Computed values

- lime (CaO): r2SCAN meta-GGA density 3.38 g/cm³, cohesive energy 5.68 eV/atom; vs expt.: density 3.32 g/cm³ (lime, cubic), cohesive energy 1062 kJ/mol, or 5.503 eV per atom (standard enthalpy of atomization)
- LiBa₄Cu₃O₆ (Im3̄m, #229): r2SCAN meta-GGA density 5.57 g/cm³, cohesive energy 4.74 eV/atom